Compound; Space group; Case; Theory; Remark; Result
RuAl2; Fddd; Hf_Al center, 1-in-16 replacement; DFT-PBEsol; -; ΔE_sub 1.53 eV
Fe2Zr3Si4 (010); C2/m; 5.8 Å slab; DFT-HSE06; -; theoretical energy band gap 0.00 eV
SrPd2SiAs; I4mm; -; DFT-r2SCAN; -; density of states within about 0.4 eV of the Fermi energy 0.461 states/eV per atom
TiPdAu; I4mm; (110) surface, 9.4 Å film; r2SCAN+SOC; -; γ_surf 1.58 J/m²
BaAu2GaSi; Cmme; Ag_Au center (4-fold site), 1-in-12 replacement; DFT-PBEsol; -; density of states within about 0.4 eV of the Fermi energy 0.494 states/eV per atom
Ca2RuIrO6; C2/m; -; DFT-r2SCAN; doubtful: the run may have ended in a false, metastable or unconverged electronic or spin state; "reflectance (589 nm) 17.79 %; refractive index at 589 nm 2.433; Im(ñ) at 589 nm 0.230; refractive index at 193 nm 2.172"
AcScO3; R-3c; V_Ac^{0} center, 40-atom supercell; HISS; -; "theoretical widest DOS gap near the Fermi level EF 5.108 eV; theoretical E_gap (HOMO-LUMO) 0.958 eV; cell spin magnetic moment 3 μB; highest spin moment of any atom 0.741 μB"
Hf3Co3Ga; Cmcm; Sn_Ga center, 1-in-6 replacement; DFT-HSE06; -; density of states within about 0.4 eV of the Fermi energy 0.513 states/eV per atom
Hf2Ni3Cu4; C2/m; (001) surface, 6.0 Å film; vdW-DF-C09; doubtful: it includes the strain energy of another functional's geometry; γ_surf 2.32 J/m²
MgAl2O4 (magnesium aluminate); I4_1/amd; Pd_Mg center, 1-in-4 replacement; AM05; -; "cell spin magnetic moment 2 μB; highest spin moment of any atom 1.009 μB"
ordered InP0.375Sb0.625; P4mm; Si_P center (site 1 of 3), 1-in-6 replacement; DFT-PBEsol; -; density of states within about 0.4 eV of the Fermi energy 0.424 states/eV per atom
GeCu2O4; C2/c; Cr substituting for Ge, 1 in 4; DFT-r2SCAN; -; "cell parameter a 7.873 angstrom; b-axis lattice constant 7.883 angstrom; c-axis length 6.288 angstrom; ⟨d⟩ from the doped site to its 4 NNs 1.774 angstrom; lattice volume change on a per-atom basis -0.181 %"
HfPdNiAl; P-6m2; neutral Ni-on-Hf antisite (14-fold site), 32-atom cell; v2-sregTM; -; density of states within about 0.4 eV of the Fermi energy 0.581 states/eV per atom
In3Ga4P6As; Imm2; Si_P center (site 3 of 6), 1-in-12 replacement; DFT-HSE06; -; "theoretical widest DOS gap near the Fermi level EF 1.365 eV; theoretical E_gap (HOMO-LUMO) 0.000 eV"
Ta7Cr6; -; (10-11)-cut slab, ~8 Å thick, outermost Cr replaced by W; DFT-PBEsol; -; density of states within about 0.2 eV of the Fermi energy 1.130 states/eV per atom
PtCu5Zn6 (001); Immm; 5.7 Å slab; DFT-PBEsol; -; γ_surf 1.53 J/m²
La3FeC3 (100); Cmcm; 8.6 Å slab; HSE03; -; "density of states within about 0.2 eV of the Fermi energy 0.336 states/eV per atom; near-EF spin polarization 57.87 %; highest spin moment of any atom 1.833 μB"
Sr2AlNbO6; Fm-3m; Fe substituting for Nb, 1 in 4; WC; doubtful: it includes the strain energy of another functional's geometry; ΔE_sub 6.54 eV
ordered AlP0.125As0.625Sb0.25; Pm; V_Sb^{0} center (site 2 of 2), 64-atom supercell; DFT-r2SCAN; -; "cell spin magnetic moment 1 μB; highest spin moment of any atom 0.211 μB"
ordered Cd0.8Zn0.2S; -; (010)-cut slab, parent-cubic {110} orientation, with a thickness of about 10 Å; DFT-HSE06; -; theoretical smallest direct gap 2.721 eV
Sr2CoGe2O7; P-421m; Sb substituting for Co, 1 in 4; DFT-PBEsol; -; ΔE_sub 0.57 eV
ordered In0.4Ga0.6P0.2As0.8; Cm; Cd_In center (next to 3 As and 1 P), 1-in-6 replacement; DFT-r2SCAN; -; ΔE_sub 0.88 eV
PbCdSnTe3 (010); Imm2; 12.6 Å slab; r2SCAN+SOC; -; density of states within about 0.2 eV of the Fermi energy 0.037 states/eV per atom
Mg2SiO4; Cmc21; W substituting for Si, 1 in 10; DFT-PBEsol; doubtful: two programs disagree under PBEsol; highest spin moment of any atom 0.902 μB